Relaxed structures from a DFT study of an N vacancy near the interface of Si3N4 on the polar faces of GaN

They can include metastable forms and reference structures, such as a clean host or a free molecule. Learned potentials proposed many of the starting structures, and made any amorphous part.

A periodic cell (Ga150H42N291Si100, net moment 1 μB), relaxed in HSE06:
583
Lattice="11.0371 11.4701 0 -11.9201 11.4701 0 -0.2932 -0.2245 23.9293" pbc="T T T"
H -4.195 10.275 0.023
H 7.295 10.289 0.024
N -1.259 1.267 0.444
N -1.748 12.699 0.442
N 0.037 6.682 0.509
N -0.411 18.097 0.541
N -2.319 4.403 0.665
N -2.735 15.874 0.687
N 2.182 8.838 0.834
N -0.932 9.636 0.791
N -7.154 11.078 0.783
N 4.312 11.08 0.774
N -10.181 11.852 0.843
N -4.903 13.424 0.817
N 6.567 13.427 0.809
N 3.404 14.177 0.836
N 0.324 15.033 0.834
N -5.789 16.441 0.769
N 5.689 16.45 0.758
N 1.741 20.306 0.839
N -1.37 21.104 0.793
N 3.021 5.695 0.911
N -3.169 7.357 0.924
N 5.259 8.05 0.902
N -6.203 8.07 0.903
N 1.256 11.891 0.86
N -8.041 14.158 0.867
N 2.621 17.236 0.885
N -3.612 18.822 0.93
N -4.044 10.393 1.012
N 7.44 10.398 1.014
Ga -0.445 4.805 1.229
Ga 8.313 13.976 1.242
Ga -1.34 7.834 1.346
Ga -2.234 10.968 1.323
Ga 9.258 10.984 1.324
Ga -3.162 13.963 1.256
Ga 0.512 1.668 1.363
Ga 4.735 6.227 1.422
Ga 1.779 7.008 1.358
Ga 0.852 10.169 1.391
Ga -5.371 11.729 1.448
Ga 6.101 11.733 1.441
Ga -0.026 13.143 1.356
Ga -6.197 14.63 1.42
Ga 5.261 14.637 1.399
Ga -0.965 16.341 1.416
Ga 4.316 17.724 1.421
Ga 1.345 18.485 1.368
Ga -1.784 19.307 1.354
Ga 0.416 21.622 1.403
Ga 2.61 3.991 1.546
Ga -3.627 5.561 1.451
Ga -7.549 9.327 1.495
Ga 3.925 9.329 1.493
Ga -8.511 12.347 1.472
Ga 2.945 12.364 1.454
Ga 2.147 15.544 1.468
Ga -4.072 17.028 1.462
Ga -4.47 8.608 1.566
Ga 7 8.606 1.559
N -0.463 4.79 3.211
N 0.375 1.716 3.341
N 1.707 7.079 3.344
N -1.361 7.831 3.306
N -2.246 10.929 3.302
N 9.232 10.93 3.3
N -0.076 13.205 3.336
N -3.108 13.968 3.275
N 8.37 13.962 3.258
N -0.946 16.296 3.338
N -1.807 19.309 3.316
N -3.588 5.54 3.37
N 4.821 6.305 3.387
N -7.558 9.352 3.416
N 3.918 9.356 3.412
N 0.825 10.113 3.363
N -5.373 11.655 3.404
N 6.102 11.657 3.396
N -8.427 12.402 3.42
N 3.044 12.41 3.404
N -6.248 14.719 3.38
N 5.223 14.723 3.362
N 2.136 15.461 3.409
N -4.039 17.013 3.382
N 4.385 17.777 3.39
N 1.257 18.549 3.356
N 0.384 21.578 3.372
N 2.599 3.982 3.467
N -4.465 8.603 3.468
N 7.009 8.604 3.463
Ga -2.23 4.26 3.928
Ga 6.583 13.46 3.947
Ga 0.814 3.49 3.985
Ga 3.034 5.804 3.993
Ga -0.04 6.564 3.967
Ga -3.115 7.324 4.013
Ga 2.13 8.851 4.019
Ga -0.936 9.632 3.975
Ga -4.009 10.417 4.011
Ga 7.464 10.42 4.004
Ga -10.218 11.901 4
Ga 1.25 11.913 3.982
Ga -1.815 12.698 3.995
Ga 9.66 12.698 3.986
Ga -4.889 13.453 3.963
Ga 3.471 14.196 4.025
Ga 0.368 14.972 3.998
Ga -2.701 15.731 3.985
Ga -5.809 16.491 4.027
Ga 5.677 16.489 4.016
Ga 2.592 17.266 3.981
Ga -0.486 18.063 4.019
Ga -3.562 18.798 4.019
Ga 1.693 20.317 4.027
Ga -1.381 21.108 3.982
Ga -6.238 8.072 4.061
Ga 5.236 8.075 4.057
Ga -7.116 11.14 4.065
Ga 4.355 11.15 4.054
Ga -7.988 14.178 4.056
N 0.815 3.5 5.944
N -2.243 4.269 5.895
N -0.059 6.562 5.927
N -0.942 9.636 5.934
N -4.902 13.447 5.936
N 6.576 13.45 5.922
N -2.698 15.737 5.937
N 2.589 17.267 5.948
N -1.384 21.109 5.94
N -1.376 1.215 5.95
N -5.352 5.023 5.957
N 3.03 5.798 5.954
N -3.127 7.335 5.953
N -6.243 8.086 5.994
N 5.234 8.086 5.991
N -9.339 8.865 5.975
N 2.137 8.865 5.967
N -4.015 10.405 5.962
N 7.462 10.406 5.957
N -7.123 11.147 6.007
N 4.352 11.151 5.997
N -10.221 11.916 5.968
N 1.254 11.919 5.957
N -1.818 12.684 5.959
N -8.003 14.198 5.998
N 3.469 14.205 5.976
N 0.374 14.973 5.954
N -5.798 16.495 5.967
N -0.501 18.045 5.965
N -3.571 18.807 5.96
Ga -3.579 5.54 6.548
Ga 0.387 1.723 6.62
Ga -2.704 2.491 6.568
Ga 2.584 4.013 6.596
Ga -0.49 4.778 6.581
Ga 4.791 6.292 6.605
Ga 1.713 7.074 6.584
Ga -1.363 7.861 6.586
Ga -4.465 8.615 6.577
Ga 7.01 8.618 6.577
Ga -7.575 9.36 6.617
Ga 3.901 9.362 6.61
Ga -10.662 10.14 6.624
Ga 0.816 10.143 6.615
Ga -2.253 10.9 6.611
Ga 9.222 10.905 6.609
Ga -5.349 11.669 6.605
Ga 6.127 11.673 6.594
Ga -8.463 12.421 6.633
Ga 3.013 12.427 6.618
Ga -0.053 13.194 6.622
Ga -3.147 13.954 6.589
Ga -6.233 14.705 6.602
Ga 5.242 14.705 6.586
Ga 2.143 15.485 6.598
Ga -0.934 16.251 6.593
Ga -4.029 17.016 6.568
Ga 4.352 17.759 6.598
Ga 1.279 18.545 6.596
Ga -1.811 19.34 6.604
N -2.714 2.494 8.525
N -0.482 4.785 8.534
N -3.591 5.556 8.489
N -6.685 6.281 8.545
N 1.718 7.081 8.528
N -1.363 7.895 8.539
N -4.477 8.621 8.521
N 7 8.622 8.521
N 3.897 9.35 8.549
N -3.156 13.961 8.542
N 5.231 14.701 8.539
N -0.924 16.255 8.545
N -4.036 17.03 8.505
N 1.28 18.551 8.538
N 0.394 1.722 8.593
N 2.582 4.012 8.555
N 4.793 6.282 8.55
N -7.582 9.35 8.556
N -10.658 10.141 8.594
N 0.821 10.142 8.587
N -2.26 10.902 8.572
N 9.218 10.904 8.57
N -5.366 11.659 8.566
N 6.112 11.66 8.557
N -8.468 12.428 8.585
N 3.01 12.43 8.573
N -0.048 13.193 8.595
N -6.246 14.702 8.552
N 2.141 15.483 8.556
N -1.808 19.368 8.553
Ga -2.268 4.295 9.123
Ga -0.051 6.593 9.135
Ga -3.138 7.346 9.113
Ga -6.239 8.074 9.141
Ga 5.238 8.076 9.142
Ga -2.71 15.765 9.132
Ga -0.491 18.065 9.142
Ga -3.583 18.82 9.123
Ga -1.389 1.225 9.188
Ga 0.838 3.509 9.236
Ga -5.343 5.011 9.151
Ga 3.015 5.794 9.197
Ga -9.341 8.852 9.224
Ga 2.137 8.852 9.216
Ga -4.03 10.39 9.191
Ga 7.447 10.393 9.188
Ga -7.153 11.133 9.183
Ga 4.324 11.135 9.173
Ga -1.828 12.692 9.195
Ga -4.921 13.443 9.195
Ga 6.558 13.445 9.181
Ga -8.018 14.215 9.218
Ga 3.461 14.215 9.212
Ga 0.397 14.98 9.24
Ga -5.788 16.482 9.163
Ga 2.577 17.264 9.199
Ga -0.928 9.67 9.278
Ga -10.21 11.906 9.282
Ga 1.27 11.906 9.277
Ga -1.371 21.144 9.285
N -2.277 4.336 11.047
N -3.133 7.372 11.03
N -3.575 18.843 11.038
N -1.414 1.241 11.13
N -5.333 4.979 11.104
N 3.006 5.799 11.144
N -0.059 6.63 11.056
N -6.232 8.04 11.078
N 5.248 8.04 11.078
N -7.196 11.086 11.119
N 4.283 11.086 11.11
N -1.855 12.709 11.136
N -2.719 15.806 11.056
N -5.776 16.45 11.114
N 2.566 17.27 11.146
N -0.5 18.101 11.061
N 0.831 3.526 11.233
N -9.333 8.829 11.181
N 2.147 8.828 11.174
N -4.049 10.39 11.163
N 7.43 10.39 11.159
N -4.925 13.428 11.162
N 6.555 13.429 11.151
N -8.022 14.224 11.174
N 3.458 14.223 11.168
N 0.39 14.996 11.236
N -0.924 9.736 11.313
N -10.202 11.892 11.26
N 1.278 11.892 11.257
N -1.366 21.208 11.318
Ga -2.703 2.561 11.695
Ga -0.516 4.863 11.651
Ga -3.604 5.618 11.712
Ga -6.677 6.244 11.706
Ga 4.798 6.245 11.709
Ga -1.389 7.892 11.73
Ga -4.48 8.579 11.703
Ga 6.999 8.582 11.706
Ga -7.547 9.274 11.749
Ga 3.932 9.276 11.745
Ga -5.443 11.624 11.725
Ga 6.036 11.625 11.715
Ga -3.144 14.031 11.701
Ga -0.957 16.334 11.655
Ga -4.046 17.089 11.718
Ga -1.829 19.363 11.734
Ga 0.354 1.71 11.843
Ga 1.674 7.049 11.815
Ga -0.084 13.179 11.844
Ga -6.253 14.683 11.78
Ga 5.227 14.684 11.771
Ga 1.234 18.518 11.82
Ga 2.605 4.049 11.923
Ga -2.349 10.997 11.862
Ga 9.129 10.999 11.861
Ga -8.43 12.428 11.862
Ga 3.05 12.428 11.856
Ga 2.166 15.519 11.921
Ga -10.55 10.102 12.008
Ga 0.93 10.101 12.002
H 0.213 1.521 13.387
H -8.185 12.582 13.447
H 3.299 12.58 13.44
H -0.224 12.991 13.388
N -2.532 2.95 13.547
N 5.665 11.484 13.55
N -0.684 5.197 13.584
N -3.396 5.77 13.627
N -6.464 6.09 13.603
N 5.011 6.09 13.607
N -1.492 7.813 13.627
N -4.503 8.271 13.593
N 6.978 8.271 13.595
N -5.82 11.486 13.559
N -2.976 14.421 13.552
N -1.125 16.667 13.589
N -3.837 17.241 13.633
N -1.931 19.283 13.631
N 1.391 7.132 13.738
N -7.428 8.672 13.743
N 4.053 8.672 13.74
N 0.951 18.602 13.742
N 2.942 4.275 13.803
N 2.503 15.748 13.8
N -2.902 11.473 13.943
N 8.582 11.471 13.938
N -6.352 14.599 13.88
N 5.131 14.598 13.871
H -0.019 4.534 14.009
N -9.921 9.816 13.963
N 1.562 9.814 13.956
H -0.459 16.005 14.013
Si -2.325 4.571 14.076
Si -3.086 7.411 14.149
H -7.218 9.605 14.126
H 4.261 9.605 14.123
H -5.383 14.853 14.101
H 6.1 14.853 14.091
Si -2.766 16.041 14.08
Si -5.991 7.601 14.194
Si 5.49 7.601 14.195
Si -3.525 18.882 14.152
Si -0.227 6.835 14.262
Si -0.667 18.305 14.267
Si -7.377 16.112 14.366
Si 4.106 16.112 14.361
H 0.449 2.655 14.467
Si 2.377 8.337 14.479
H -2.163 10.979 14.492
H 9.319 10.976 14.488
H 0.011 14.128 14.467
Si 1.933 19.81 14.484
Si -4.524 11.187 14.629
Si 6.958 11.183 14.622
Si -6.319 12.81 14.594
Si 5.165 12.808 14.584
Si -3.084 13.19 14.718
Si 8.397 13.188 14.713
N 0.548 3.4 15.159
Si 0.895 10.6 15.25
N 0.112 14.87 15.161
Si 2.169 3.913 15.275
Si -10.587 10.598 15.259
N 6.818 12.847 15.286
N -4.664 12.851 15.293
Si 1.732 15.385 15.273
N -10.403 12.275 15.518
N 1.082 12.276 15.506
N -2.275 4.325 15.742
N -0.806 10.652 15.673
N -2.715 15.796 15.746
N -1.252 22.12 15.682
N 2.923 14.215 15.847
N -1.38 1.839 15.911
N 5.689 7.648 15.905
N -5.796 7.652 15.905
N -3.022 7.857 15.855
N -4.898 10.181 15.933
N 6.586 10.177 15.926
N -7.27 11.944 15.913
N 4.216 11.94 15.902
N -1.818 13.311 15.909
N -8.566 14.214 15.857
N -3.458 19.326 15.858
N -0.402 6.786 16.01
N -0.839 18.258 16.016
N -7.234 16.303 16.098
N 4.254 16.304 16.091
Si -0.868 3.462 16.174
N -8.683 8.047 16.174
N 2.801 8.044 16.168
Si -1.307 14.933 16.175
Si -0.104 0.806 16.286
Si -0.539 12.278 16.279
Si -8.909 12.654 16.294
Si 2.579 12.652 16.278
H -2.44 5.111 16.354
N 1.937 5.259 16.403
Si -4.452 8.592 16.438
Si 7.032 8.59 16.438
H -2.877 16.583 16.358
N 1.501 16.729 16.404
Si -1.683 7.585 16.894
Si -7.112 7.935 16.901
Si 4.372 7.93 16.899
N -10.199 10.028 16.898
N 1.284 10.028 16.888
Si -6.217 10.872 16.924
Si 5.27 10.87 16.916
Si -2.122 19.054 16.901
Si -7.406 14.815 16.995
Si 4.085 14.814 16.985
H -5.525 13.528 17.082
H 5.964 13.523 17.064
Si 3.428 5.398 17.21
Si 0.48 5.755 17.153
Si 2.996 16.868 17.206
Si 0.045 17.226 17.157
Si -0.367 10.201 17.293
Si -0.813 21.67 17.302
N -7.243 9.582 17.527
N 4.242 9.581 17.517
N -0.418 4.216 17.616
Si -8.976 9.17 17.606
Si 2.509 9.169 17.591
N -0.856 15.689 17.616
N -6.253 13.832 17.731
N 5.238 13.826 17.717
H -4.675 6.058 17.836
H -5.116 17.522 17.847
N -1.187 8.919 17.928
N -9.353 12.833 17.941
N 2.143 12.83 17.922
N -1.628 20.387 17.941
N -0.149 0.316 18.008
N -0.588 11.787 17.999
N -2.086 6.437 18.088
N 4.055 6.703 18.101
N -2.526 17.903 18.093
N 3.612 18.175 18.102
N 3.476 4.008 18.213
N -4.408 8.777 18.151
N 7.08 8.774 18.152
N -5.101 11.599 18.183
N 6.398 11.595 18.173
N 3.05 15.476 18.204
H -9.928 12.104 18.336
H 1.597 12.089 18.333
N 0.593 6.757 18.581
N 0.156 18.227 18.589
H -3.195 13.622 18.7
H 8.302 13.614 18.672
Si -3.558 6.002 18.794
Si -3.996 17.464 18.801
Si -4.127 10.372 18.876
Si 7.364 10.368 18.877
Si 2.229 14.2 18.939
Si -9.258 14.201 18.96
N -1.828 2.216 19.122
Si -1.427 3.9 19.054
N -2.272 13.685 19.116
Si -1.863 15.367 19.052
Si -6.048 12.757 19.165
Si 5.452 12.753 19.151
N -3.133 4.437 19.338
N -9.383 8.865 19.343
N 2.108 8.855 19.322
N -3.571 15.9 19.347
Si -1.112 0.693 19.427
Si -0.919 6.524 19.375
Si -1.559 12.16 19.413
Si -1.358 17.99 19.377
N -2.514 10.683 19.488
N 8.972 10.682 19.502
Si -1.385 9.306 19.626
Si -1.822 20.774 19.641
Si -4.992 8.136 19.715
Si 6.5 8.13 19.716
Si 4.269 6.284 19.823
Si 3.823 17.755 19.824
Si 1.596 7.278 19.925
Si 1.152 18.749 19.941
N 1.316 3.041 20.023
N -6.969 11.408 19.965
N 4.534 11.403 19.951
N 0.86 14.506 19.969
N -0.552 4.988 20.073
N -8.094 13.76 20.118
N 3.375 13.758 20.114
N -0.992 16.454 20.077
N -3.997 6.869 20.242
N -6.503 16.377 20.19
N 4.968 16.379 20.174
N -4.428 18.332 20.249
N 2.558 5.878 20.267
N -1.601 7.786 20.311
N -6.598 7.935 20.271
N 4.893 7.93 20.265
N -4.854 9.765 20.313
N 6.639 9.758 20.316
N 2.112 17.341 20.271
N -2.031 19.249 20.321
Si -4.385 4.059 20.43
N -5.53 13.954 20.377
N 5.95 13.958 20.36
Si -4.819 15.52 20.444
N 1.694 11.794 20.501
Si 1.123 4.677 20.619
N -0.034 9.901 20.565
Si -9.777 10.087 20.591
Si 1.713 10.068 20.564
N -9.811 11.822 20.562
Si 0.681 16.134 20.611
N -0.482 21.373 20.592
Si 4.779 9.742 20.796
Si -6.712 9.751 20.803
Si -8.168 12.211 20.82
Si 3.329 12.198 20.799
Si -7.032 14.838 20.773
Si 4.445 14.837 20.756
Si 1.103 1.638 21.129
H -0.39 10.712 21.084
N -0.933 12.409 21.133
Si 0.687 13.075 21.05
H -0.843 22.184 21.108
N -0.502 0.944 21.151
Si -2.805 7.384 21.463
N 0.683 7.39 21.525
H 0.143 8.253 21.47
Si -3.235 18.842 21.471
H -0.302 19.696 21.506
N 0.245 18.838 21.554
N -8.352 9.901 21.677
N 3.135 9.89 21.66
Si -4.231 10.106 21.91
Si 7.255 10.089 21.917
N -4.147 4.329 22.163
N 7.925 11.74 22.185
N -3.554 11.757 22.152
N -4.564 15.774 22.182
N 0.764 4.874 22.311
N 8.19 8.738 22.326
N -3.298 8.753 22.317
N 0.328 16.3 22.321
N -1.954 6.041 22.353
N 5.525 10.142 22.396
N -5.96 10.168 22.396
N -7.426 15.107 22.428
N 4.062 15.102 22.412
N -2.381 17.495 22.363
Si -1.681 1.269 22.498
N -1.426 3.041 22.477
H -4.353 12.303 22.492
H 7.123 12.281 22.524
N -7.887 12.424 22.497
N 3.629 12.404 22.474
Si -2.113 12.727 22.503
N 1.23 13.769 22.538
N -1.801 14.502 22.526
H -6.036 6.123 22.57
H 5.48 6.115 22.58
Si -0.184 6.273 22.626
Si -0.614 17.703 22.644
N 1.588 2.36 22.656
Si -2.547 4.409 22.826
Si -2.955 15.864 22.841
Si -6.142 16.186 22.948
Si 5.322 16.199 22.937
Si -7.437 10.84 22.962
Si 4.05 10.823 22.952
Si 2.981 13.87 23.045
Si -0.064 14.822 23.042
Si 0.257 3.47 23.117
Si -8.525 13.894 23.082
H 1.94 8.621 23.744
H -1.293 9.396 23.702
H 1.499 20.089 23.749
H -1.726 20.865 23.704
H -3.514 7.291 23.846
H -6.456 7.897 23.815
H 5.008 7.88 23.814
H -3.953 18.753 23.85
